DFT results

The reaction Hf(acac)* + F* + Sn(acac)2(g) → Hf(acac)2* + SnF(acac)(g) at a top Hf atom (originally bonded to 6 F) on HfOF2 in the amorphous phase (in-plane supercell area: 1.39 nm2) was studied in ωB97M-V//r²SCAN+rVV10 (remark: not checked against measurements; a state may be metastable; one site of one small amorphous model), where its reaction energy of the ligand's uptake equals -0.65 eV.

A Zn atom (bonded to 4 O at 1.90 to 2.03 Å; 2.9 Å from the defect's centre; 5.3 Å into the amorphous InGaZn4O7 from the other interface) at interstitial H (charge +1; 6.9 Å into the amorphous InGaZn4O7 from the interface) in a stack of amorphous InGaZn4O7 with an amorphous Al2O3 overlayer was studied in HSE06 ΔSCF (remark: atoms' shifts narrowly missed their lab check; one small model of the interface; atoms move off their sites), where its core-level Zn 2p binding-energy shift (relative to the mean line inside the amorphous InGaZn4O7 without the defect) equals 0.60 eV.

Within HSE06 on r²SCAN geometries, an O atom (bonded to 2 In and 1 Ga; 3.73 Å from the defect) at an O vacancy (charge 0; the missing O was bonded to 4 In; nearest metals In at 1.8 Å, In at 2.0 Å, In at 2.4 Å, In at 2.6 Å and In at 3.3 Å) in amorphous In-Ga-O with In:Ga = 3:1 (remark: such values missed their lab check; a learned potential made the glass; it may ionize in a larger cell) is found to have a quadrupole coupling C_Q of ¹⁷O of 5.48 MHz.

Within r²SCAN on HSE06 geometries, S on O's site next to interstitial O in α-quartz SiO2 (P3221) (charge +1, spin 1/2, about C1 symmetry, nucleus: O with 2 Si at 1.61 to 1.62 Å, 3.2 Å from the atom with the most spin) is found to have a quadrupole coupling eQVzz/h of ¹⁷O of -5.08 MHz and a net spin on the atom (in its Voronoi cell) of 0.017 electrons.

amorphous In-Zn oxide (In:Zn = 1:1) (defect-free, quenched sample 7) was studied in LAK ΔSCF on r²SCAN geometries (remark: such values missed their lab check; a learned potential made the glass), where its change in the mean binding-energy difference O 1s less In 3d (relative to crystalline In2O3) equals -0.11 eV and its change in the mean binding-energy difference O 1s less Zn 2p (relative to crystalline ZnO) equals -0.47 eV.

Within HSE06 on r²SCAN geometries, a Ga atom (bonded to 4 O at 1.83 to 1.88 Å) (the lower in coupling of 2 such) in non-crystalline Ga2O3 (quenched, defect-free, sample ID 6) (remark: such values missed their lab check; a learned potential made the glass) is found to have a quadrupole coupling C_Q of ⁷¹Ga of 8.5 MHz.

the reactant complex of the gas-phase abstraction Ru(cod)(CO)3 + O → Ru(cyclo[CH2CH2CHCHCH2CHCHCH])(CO)3 + OH (triplet; cod: 1,5-cyclooctadiene) was studied in r²SCAN-D4//ωB97X-D3(BJ) (remark: not checked against measurements), where its enthalpy at 298 K relative to the separated reactants equals -143.8 kJ/mol.

The band of the antisymmetric B-H stretch of BH2 bonded to Ge (one mode per cell) at the reacting site after the step BH3(g) → BH2* + H* (at two bonded surface atoms (bare Ge and bare Ge)) on otherwise H-covered Ge(110) (1.4 nm² cell) was studied in r²SCAN+rVV10 (remark: the product may have lower forms), where its harmonic wavenumber equals 2677 cm-1, its anharmonic wavenumber (Morse estimate) equals 2577 cm-1 and its harmonic wavenumber with D in place of H equals 2003 cm-1.

Within HSE06, a regular As-As bond with added 2 H near the interface of Al2O3 on As-terminated GaAs(001) (1.0 Å into the GaAs from interface 1, the upper As-terminated (001) face of GaAs against Al2O3) (remark: one site in one model; not checked against measurements) is found to have a passivation reaction energy (negative if exothermic) exchanging atoms with H2 molecules (Fermi level at mid-gap of GaAs) of 0.16 eV.

Within ωB97X-D3(BJ), the product complex of the gas-phase ligand exchange Rh(acac)(cod) + BCl3 → Rh(cod)Cl + BCl2OC(CH3)(CHC(CH3)(O)) (singlet; acac: acetylacetonate, cod: 1,5-cyclooctadiene) is found to have a Rh-O distance (bond that the reaction breaks) of 3.09 Å, a Rh-O Mayer bond order (bond that the reaction breaks) of 0.00, a B-Cl distance (bond that the reaction breaks) of 3.64 Å, a B-Cl Mayer bond order (bond that the reaction breaks) of 0.00, a Rh-Cl distance (bond that the reaction forms) of 2.35 Å and a Rh-Cl Mayer bond order (bond that the reaction forms) of 0.72.

A neutral Pb atom on Si's site in H-covered Si(001)-2×1, strained by +1.5% in its plane (2.44 nm² cell) was studied in HSE06-D3(BJ)//r²SCAN+rVV10 (remark: r2SCAN+rVV10 missed its lab check), where its segregation energy from the ninth atomic layer to the top atomic layer (negative if favourable) equals 0.01 eV, its segregation energy from the ninth atomic layer to the second atomic layer (negative if favourable) equals -0.21 eV, its segregation energy from the ninth atomic layer to the third atomic layer (between the dimer rows) (negative if favourable) equals -0.34 eV, its segregation energy from the ninth atomic layer to the third atomic layer (under a dimer row) (negative if favourable) equals 0.17 eV, its segregation energy from the ninth atomic layer to the fourth atomic layer (between the dimer rows) (negative if favourable) equals -0.24 eV and its segregation energy from the ninth atomic layer to the fourth atomic layer (under a dimer row) (negative if favourable) equals 0.22 eV.

An O atom (bonded to 1 In, 2 Ga and 1 Zn; 3.04 Å from the defect) at an O vacancy holding one H (charge +1; as H on metal; the missing O was bonded to 1 In, 1 Ga and 2 Zn; nearest metals Zn at 1.9 Å, Zn at 2.0 Å, Ga at 2.1 Å, In at 2.4 Å and In at 3.3 Å) in In-Ga-Zn oxide (amorphous, 2:3:1 metal atomic ratio) was studied in r2SCAN (remark: such values missed their lab check; a learned potential made the glass), where its quadrupole coupling C_Q of ¹⁷O equals 2.69 MHz and its field-gradient asymmetry η equals 0.71.